Simulation summary

TlPbCeBr6 (No. 163) by r2SCAN+U -> magnetic moment 0.1 μB/atom
La5Si2Te (I4/mcm) by r2SCAN -> magnetic moment 0.3 μB/atom
Tl2Hg2PaI6 (C2/m) by r2SCAN+rVV10 -> magnetic moment 0.0 μB/atom
Co5CuAl6 (Cmmm) by r2SCAN -> magnetic moment 0.0 μB/atom
V5WRu4 (P4/mmm) by r2SCAN -> magnetic moment 0.2 μB/atom
Pd6PtCu (P4/mmm) by r2SCAN -> magnetic moment 0.3 μB/atom
Ag3OsBr6Cl2 (No. 12) by r2SCAN+rVV10 -> magnetic moment 0.0 μB/atom
CuTcBr6 (No. 12) by r2SCAN+U+rVV10 -> magnetic moment 0.0 μB/atom
V5Al8 (Cm) by r2SCAN -> magnetic moment 0.1 μB/atom
Co2Rh9Ir (No. 123) by r2SCAN -> magnetic moment 0.0 μB/atom
CePdSn (No. 189) by r2SCAN -> magnetic moment 0.0 μB/atom
MnGa (No. 12) by r2SCAN -> magnetic moment 0.0 μB/atom
Zr2Fe3Sn (No. 194) by r2SCAN -> magnetic moment 0.8 μB/atom
YMnF5 (No. 15) by r2SCAN+U -> magnetic moment 0.0 μB/atom
K3Tl3NiF8 (No. 166) by r2SCAN+U -> magnetic moment 0.1 μB/atom
Zr2CoSi (No. 11) by r2SCAN -> magnetic moment 0.0 μB/atom
BaPd8O16 (No. 7) by r2SCAN -> magnetic moment 0.1 μB/atom
LiCrF4 (No. 14) by r2SCAN+U -> magnetic moment 0.0 μB/atom
RhPd4Pt15 (No. 123) by r2SCAN -> magnetic moment 0.3 μB/atom
La5Cu (No. 123) by r2SCAN -> magnetic moment 0.0 μB/atom
YPu2Br6 (C2/m) by r2SCAN+rVV10 -> magnetic moment 1.4 μB/atom
ZrTi4Zn (No. 123) by r2SCAN -> magnetic moment 0.0 μB/atom
La5AgZn2 (No. 72) by r2SCAN -> magnetic moment 0.0 μB/atom
Ra3EuNb2O9 (No. 164) by r2SCAN -> magnetic moment 0.5 μB/atom
LaSc2Zn3 (P4/mmm) by r2SCAN -> magnetic moment 0.1 μB/atom
UB2 (P6/mmm) by r2SCAN -> magnetic moment 0.4 μB/atom
CrFe5Al6 (Cmmm) by r2SCAN -> magnetic moment 0.0 μB/atom
Rb2NpCl6 (No. 225) by r2SCAN+U -> magnetic moment 0.3 μB/atom
CeIn2PuSe4 (No. 10) by r2SCAN+rVV10 -> magnetic moment 0.0 μB/atom
CrFe4 (Fmmm) by r2SCAN -> magnetic moment 1.9 μB/atom
CsNiAsF6 (No. 5) by r2SCAN+U -> magnetic moment 0.2 μB/atom
Co2Ge3O8 (C2/m) by r2SCAN+U -> magnetic moment 0.0 μB/atom